Simulation summary

r2SCAN+rVV10 gives the band of the torsion of OH bonded to Si (mixed with the motion of the slab's own bonds; 7 modes per cell) on OH-terminated 4H-SiC(0001) (one OH per surface Si atom) (computational cell 1.0 nm² in area) (remark: an idealized termination; less sure, as it couples to atoms that were held) a harmonic wavenumber of the band's lowest mode of 456 cm-1 and a harmonic wavenumber of the band's highest mode of 509 cm-1.

HSE06 on r2SCAN+rVV10 geometries gives Hf on the Zr sublattice at the 180° domain boundary on (100) in polar orthorhombic ZrO2 (Pca2_1, No. 29) (DW type: tetragonal pattern conserved with no polar-layer offset, charge: 0, defect position in nonpolar parent cell: (0, 0, 0), DW area per defect: 51 Å², DW motion: O stays in its cation tetrahedron) (remark: not checked against measurements; the fixed cell favours places midway through a step; depends on the cell's width) a barrier for the wall to step through the defect (easier direction) of 0.249 eV, a barrier for the wall to step through the defect (harder direction) of 0.250 eV, a highest overall climb for the wall to pass the defect (easier direction) of 0.256 eV and a highest overall climb for the wall to pass the defect (harder direction) of 0.256 eV.

r2SCAN+rVV10 predicts that GeH4 on an amorphous Al2O3 film surface with [OH] = 7.2 nm⁻² (coverage 0.90 × 10¹⁴ cm⁻², molecular state) (remark: one small patch, and a learned potential made the glass; the surface is metastable, as it has a lower form) has a net Bader charge on the adsorbate of 0.01 e and a vacuum level shift on adsorption of -0.02 eV.

RPBE predicts that a single Ru adatom at an Si-decorated B step of Ru(0001) (triangular microfacet, Si in every third edge site) (remark: functionals disagree on its spin; the added element's arrangement is assumed) has an energy at the step's foot relative to the terrace of -0.304 eV.

PBEsol gives a single adsorbed copper atom on (0001)-oriented titanium strained 3% in biaxial tension (remark: the same calculation in r2SCAN+rVV10 missed its lab check on metal adatoms) an adsorption energy from the free atom (negative if bound) of -3.839 eV.

B3LYP-D4/C-PCM with no outer waters predicts that the neutral complex [InCl2(OH)(H2O)3] in water (singlet state, octahedral geometry) has a highest harmonic wavenumber of 3814 cm-1.

ωB97M(2)//PBE0-D3(BJ) gives the gas-phase reaction Mo(NEt2)5 → Mo(NHEt)(NEt2)4 + C2H4 (remark: not checked against measurements) a reaction enthalpy at 298 K of 45.6 kJ/mol.

ωB97M-V//ωB97X-D3(BJ) predicts that gaseous IrCp(N2) (name: (cyclopentadienyl)(dinitrogen)iridium) has a Ir 5d share of the extra electron's orbital in the relaxed anion of 51 %, a C 2p share of the extra electron's orbital in the relaxed anion of 26 %, a N 2p share of the extra electron's orbital in the relaxed anion of 20 % and a root-mean-square radius of the extra electron's orbital in the relaxed anion of 2.0 Å.

r2SCAN on r2SCAN+rVV10 geometries gives the 180° (21-30) domain wall in wurtzite AlN containing a V_Al–O_N defect complex (IDB* inversion domain boundary, kinks every 2½ unit cells, wall step by motion of these kinks, defect charge -2, positions (0.333, 0.667, 0) and (0.333, 0.667, -0.5) in units of the nonpolar parent's lattice vectors, 1 defect per 82 Å² of wall) (remark: not checked against measurements; the defect partly reverses its neighbours; a well on the path isn't counted; uncorrected for its images' field, which can attract the wall) a highest overall climb for the wall to pass the defect (easier direction) of 1.420 eV and a highest overall climb for the wall to pass the defect (harder direction) of 2.134 eV.

r2SCAN+rVV10 on rescaled rev-vdW-DF2 geometries predicts that Hf substituting for one Ta atom at a depth of 3.3 Å in Si-terminated TaSi2(10-12) (remark: the same calculation in rev-vdW-DF2 missed its lab check on pure metals) has a substitution energy (Hf taken from solid Hf, Ta returned to solid Ta) of -0.03 eV and a segregation energy (from the like site 4.2 Å deep, negative if this site is favored) of -0.08 eV.

PBEsol on r2SCAN geometries gives an Cu atom inserted into amorphous HfO2 (-1 charge state, Fermi level at the middle of the gap, averaged over supercells using the most stable site in each) (remark: not checked against measurements; a learned potential made the glass; charge or spin leaves the guest in some cells; the glass settled further in some cells) a solution energy (against bulk Cu) of 3.02 eV and a solution energy (against a free Cu atom) of -1.05 eV.

CCSD(T)//ωB97X-D3(BJ) gives the gas-phase silylation SiH3N(CH3)2 + SiHCl3 → SiH3SiCl3 + HN(CH3)2 (remark: not checked against measurements; DFT didn't confirm the whole path) a transition-state enthalpy at 298 K (relative to the separated reactants, singlet path, step 1 of 2) of 123.4 kJ/mol.

r2SCAN+rVV10//rev-vdW-DF2 gives the reaction cyclo[C(CH2CH3)(SiI3)CHCHCHCH]* → (EtCp)* + SiI3* on Si-terminated CoSi2(111) (remark: not checked against measurements) a reaction energy (each species adsorbed separately) of -1.79 eV.

B2GP-PLYP-D3(BJ)//ωB97X-D3(BJ) gives the gas-phase dissociative electron attachment e⁻ + Ru(chd)(CO)2 → Ru(chd)(CO)⁻ + CO (chd: 1,3-cyclohexadiene) (remark: not checked against measurements) a thermochemical threshold energy at 0 K of 1.23 eV.

r2SCAN-D4//ωB97X-D3(BJ) predicts that the gas-phase dissociative ionization e⁻ + AlH(iPr) → AlH⁺ + iPr + 2 e⁻ (remark: not checked against measurements) has a thermochemical threshold energy at 0 K of 9.62 eV.

PBEsol ΔSCF on r2SCAN+rVV10 geometries predicts that an O atom (in a molecule with no bond to the surface; bonded to C; accepting 2 H bonds from O) of intact adsorbed butanal on amorphous SiO2 with 4.1 OH per nm² (coverage 0.69 per nm²) (remark: not checked against measurements; one small patch, and a learned potential made the glass; the surface is metastable, as it has a lower form; at best metastable, as a reacted form is lower) has a core-level O 1s binding-energy shift (relative to O bonded to C in gaseous butanal) of 0.40 eV.

scalar-relativistic CCSD(T) gives an isolated pair of neutral As and Xe atoms (lowest electronic state found, head-on collision, by centre-of-mass energy) (remark: not checked against measurements) a distance of closest approach (at 1 eV) of 2.784 Å, a distance of closest approach (at 3 eV) of 2.228 Å, a distance of closest approach (at 10 eV) of 1.837 Å, a distance of closest approach (at 30 eV) of 1.529 Å, a distance of closest approach (at 100 eV) of 1.197 Å and a distance of closest approach (at 300 eV) of 0.923 Å.

optB88-vdW//rev-vdW-DF2 predicts that cleavage of hydrogen from surface-bound CH4, with CH3 and H both staying adsorbed, on Mo3Si(110) terminated by silicon (remark: the same calculation in rev-vdW-DF2 missed its lab check; the barrier may be too low, as DFT didn't follow the whole path) has an activation barrier from the adsorbed reactant of 1.11 eV and an energy of the transition state relative to the gas-phase reactant of 0.93 eV.

r2SCAN + transition-state theory predicts that interstitial H in amorphous In-Ga-Zn-O with an In:Ga:Zn atomic ratio of 5:1:3 (simulation cell of 168 atoms, sample ID 1) (remark: a learned potential made the glass; the activation energy is too high, to judge by measurements) has an activation energy of the defect's diffusivity (charge +1, 100 to 400 °C) of 1.09 eV and a log10 of the diffusivity's Arrhenius prefactor in cm²/s (charge +1, 100 to 400 °C) of -1.4.

DD-PBE0 on r2SCAN geometries gives an extra Al atom in borophosphosilicate glass with 3 B and 2 P per 14 Si (+1 charge state, average over supercells) (remark: not checked against measurements; the glass is a bond-switching model) a barrier to migrate 10 Å from its lowest site of 5.34 eV.

r2SCAN+rVV10 predicts that pseudomorphic Fe on Ag(111) (2 monolayers) has a work function of 3.96 eV, a shortest distance from the first layer to substrate Ag of 2.76 Å, a Bader charge per atom of the first layer of 0.18 e, a magnitude of the top layer's Hirshfeld spin moment per atom of 3.09 μB and a top layer's d-band centre relative to the Fermi level of -1.10 eV.

ωB97M-V//ωB97X-D3(BJ) predicts that the gas-phase ion-pair formation e⁻ + 4-MeOC6H4NH2 → C7H7O⁺ (SMILES COc1cc[c]cc1) + NH2⁻ + e⁻ (parent molecule: 4-methoxyaniline) (remark: not checked against measurements; a ground state's spin is unsure) has a thermochemical threshold energy at 0 K of 11.84 eV.

harmonic transition-state theory on rev-vdW-DF2 predicts that the elementary step CH2NC* + * → CH2* + CN* on Cu(111) (remark: this method missed its lab check on barriers) has a log10 of the forward rate constant in s⁻¹ (200 °C) of 0.8, a log10 of the forward rate constant in s⁻¹ (300 °C) of 2.9, a log10 of the forward rate constant in s⁻¹ (400 °C) of 4.4 and a log10 of the backward rate constant in s⁻¹ (300 °C, per site at unit coverages) of 4.2.

optB88-vdW//r2SCAN+rVV10 predicts that the reaction [C6H5N]H* + Ru(EtCp)2 → [C6H5N]Ru(EtCp)* + EtCpH (Ru(EtCp)2 = bis(ethylcyclopentadienyl)ruthenium) at a full inhibitor layer of aniline (bound by aniline + OH* → C6H6N* + H2O; 3.9 per nm²) on amorphous Ta2O5 film surface with an areal OH density of 4.7/nm² (1.27 nm² of surface per supercell) (remark: not checked against measurements; one patch of a glass that a learned potential made; the separated products may be too high; the slab has a lower form) has a reaction energy (from the separated reactants to the separated products) of 1.97 eV.